[r2SCAN+U] Mn1 Ni1 O6 Tl2 [R-3]: magnetic moment = 0.50 μB/atom
[r2SCAN, of the electrons alone] Bi2 Ca1 Na4 [R-3m]: birefringence = 0.039, refractive index = 3.158
[r2SCAN+rVV10] TlInBr2 [Fm-3m] (remark: without LO-TO splitting): highest zone-center phonon = 95 cm-1
[r2SCAN] Li2PbGeS4 [I-42m]: electronic permittivity = 6.70, lowest optical vibration = 13 cm⁻¹, highest vibration at Γ, with the longitudinal shift = 439 cm⁻¹, largest principal refractive index = 2.60, mean Born charge of Ge = 2.94 e
[PBE] Au3 Be1 Sr1 [P4mm]: density = 11.19 g/cm³, energy above competing phases = -21 meV/atom, cohesive energy = 3.42 eV/atom, states at Fermi level = 0.32 per eV per atom
[r2SCAN, static, by perturbation theory] O5 S1 Te1 [Cc]: powder-averaged static d = 2.69 pm/V, largest static d for like polarisations = 4.03 pm/V
[r2SCAN+rVV10] H1 O6 Ta1 W1 [Cm]: computed band gap = 2.18 eV
[DD-r2SCANH with spin-orbit coupling] In2 Li1 O6 Sb1 [Pmn2_1]: computed band gap = 4.81 eV
[r2SCAN] rocksalt hafnium mononitride: magnetic moment = 0.00 μB/atom
[r2SCAN] In1 O6 Sb1 Sn1 [P312]: formation energy = -1.72 eV/atom
[r2SCAN] CaLa3N [Pm-3m]: computed band gap = 0.00 eV
[r2SCAN+rVV10] K1 Na1 O3 Ti1 [C2/c]: density = 3.12 g/cm³, energy above competing phases = -14 meV/atom, cohesive energy = 5.30 eV/atom